DFT results

Crystal & System & Functional & Remark & log₁₀[k(25 °C)/s⁻¹] for crossing the barrier from the path's starting point & log₁₀[k(250 °C)/s⁻¹] for crossing the barrier from the path's starting point & log₁₀[k(600 °C)/s⁻¹] for crossing the barrier from the path's starting point \\
\hline
F/α-cristobalite SiO$_{2}$(101) at a coverage of 4.9 nm⁻² & etch step (*O)SiF3 + HF(g) + NH3(g) → *OH + NH3(g) + SiF4(g) (HF breaking the last Si-O back bond, with NH3 as the proton's relay; once the site has reacted with 2 HF), simulation box with 1.63 nm² in-plane area & transition-state theory on RPBE//r²SCAN+rVV10 & r2SCAN+rVV10 missed its lab check on barriers; a barrierless path may exist; a higher saddle may lie on the way; the saddle covers only a later part of the step & 6.4 & 9.2 & 10.7 \\